Computed values

With HSE06, we obtain for Fe_Be in alpha-BeI2 [Ibam, orthorhombic] a (+/0) level relative to the valence band maximum of 0.31 eV, a donor ionization energy (+/0) of 4.47 eV, an acceptor ionization energy (0/−) of 3.48 eV and a (0/−) level's depth below the conduction band minimum of 1.30 eV.

Calculations on the (101) surface of Pr2O2Te [I4/mmm] (ending in Pr over O) with r²SCAN yield a surface energy σ of 0.97 J m⁻².

Calculations on the Sn_Hf–V_Hf pair in monoclinic HfO2 with HSE06 (remark: the host may rearrange around Sn_Hf–v_Hf(-2); Sn_Hf–v_Hf can rearrange into a lower defect) yield a metastable (2−/3−) level relative to the valence band maximum of 2.34 eV and a metastable (2−/3−) level's depth below the conduction band minimum of 3.34 eV.

With DD-RSH-CAM, we obtain for V_As in As2O8SrZn2 [P21/c, monoclinic] (Wyckoff position 4e at (0.45, 0.7, 0.06)) a (3+/2+) level relative to the valence band maximum of 0.01 eV, a (3+/2+) level's depth below the conduction band minimum of 7.69 eV, an acceptor ionization energy (0/−) of 4.61 eV, a (0/−) level's depth below the conduction band minimum of 3.09 eV, a (−/3−) level relative to the valence band maximum of 5.61 eV and a (−/3−) level's depth below the conduction band minimum of 2.09 eV.

Calculations on the (10-1) surface of Li2SeO4·H2O [P21] (ending in H over H, half a plane of O and LiO) with r²SCAN yield an average surface stress (fxx + fyy)/2 (positive in tension) of 0.0 N/m.

Calculations on Ir2La5(110) [C2/c, monoclinic] (terminated by a half layer of La over a half layer of La and Ir) with r²SCAN yield an average surface stress (fxx + fyy)/2 (positive in tension) of 0.4 N/m.

With r2SCAN with HSE06 band edges, we obtain for V_B in B2BaO6Zr [R-3, rhombohedral] (optimal growth conditions for forming the defect) an energy of formation for net charge +2 with the electron chemical potential at the VBM of 1.01 eV, an energy of formation for net charge +1 with the electron chemical potential at the VBM of 2.04 eV, an energy of formation for net charge 0 with the electron chemical potential at the VBM of 4.09 eV, an energy of formation for net charge -1 with the electron chemical potential at the VBM of 6.22 eV, an energy of formation for net charge -2 with the electron chemical potential at the VBM of 8.98 eV and an energy of formation for net charge -3 with the electron chemical potential at the VBM of 11.39 eV.

With r²SCAN, we obtain for fergusonite LaNbO4(010) [C2/c, monoclinic] (terminated by 2 O over La) a Δz of surface O (positive away from the slab center) of -0.08 Å.